crystal; symmetry; theory; average DOS within approximately ±0.2 eV of the Fermi level [states/eV per atom]
trigonal SrCu2GeSb2; P-3m1; DFT-LDA; 0.137